GeAsSe, neutral As vacancy in a sheet, 24-atom cell, from the pure elements by PBEsol => formation energy 1.55 eV
ordered NiGe$_{0.5}$Si$_{0.5}$, film, in (100) orientation,, thickness of about 9 Å, with substitution of the outermost Ge by Ti by PBE => density of states within about 0.2 eV of the Fermi level 0.510 states/eV per atom
BiAlW (#107), (100) slab, 7.0 Å slab by WC => density of states within about 0.2 eV of the Fermi level 0.665 states/eV per atom
Bi$_2$O$_2$S (#139), substitutional phosphorus impurity at the oxygen site, 1 in every 10 substituted by PBEsol => lattice constant a 3.889 Å, lattice constant c 12.04 Å, mean distance from the doped site to its 4 nearest neighbours 2.584 Å, change in volume per atom 4.876 %
In3Se2S (Cm), sheet, 1 layer by PBE+D4 (remark: doubtful: it includes the strain energy of another functional's geometry) => formation energy -0.45 eV per atom
B4N3As (P3m1) by GFN1-xTB (tight binding) => density of states within about 0.4 eV of the Fermi level 0.025 states/eV per atom
Fe$_2$LaSi$_2$ (#139), (100) slab, 4.1 Å slab by PBE (remark: doubtful) => density of states within about 0.2 eV of the Fermi level 1.434 states/eV per atom
Hf$_2$BiLiO$_6$ (#146), substitutional cadmium impurity at the lithium site, 1 in every 4 substituted by BLYP (remark: doubtful) => net spin moment of the cell 0.204 μB, largest spin moment on one atom 0.033 μB
NiAg2Al3 (P4/mmm) by PET-OMat-S (machine-learned potential) => lowest optical phonon at the zone centre (negative if imaginary) 53.04 cm⁻¹
Al5GaSb6 (Cm), (010) surface, 19.8 Å film by PBE+D3(BJ) => ionization energy 4.59 eV
ordered AlP$_{0.5}$As$_{0.5}$ (#160), (11$\bar{2}$0) slab, 7.9 Å slab by PBE => ionization energy 5.55 eV
VNbIn$_2$O$_6$ (#148) by LDA (remark: doubtful: it includes the strain energy of another functional's geometry) => formation energy -2.25 eV per atom
CdFe2O4 (I41/amd), Pt substituting for Fe, 1 in 8 by PBEsol (remark: doubtful: the moment doesn't fit the electron count, so bands are partly filled on this k-mesh) => net spin moment of the cell 4.939 μB, largest spin moment on one atom 3.756 μB
Hg$_3$Cd$_2$ZnS$_3$Te$_3$ (#8), neutral tellurium on the mercury site (site 1 of 2), calculated in a cell of 36 atoms by HSE06 => theoretical widest gap near the Fermi level 0.609 eV, theoretical gap between filled and empty levels 0.609 eV, net spin moment of the cell 0.000 μB, largest spin moment on one atom 0.000 μB
WMoSTe3 (P-3m1), Sb substituting for Te (site 1 of 3), 1 in 18 by LDA (remark: doubtful: it includes the strain energy of another functional's geometry) => substitution energy 1.00 eV
MoSeTe (#186), two-dimensional crystal, 4L by PBE+D3(BJ) (remark: doubtful) => work function 3.41 eV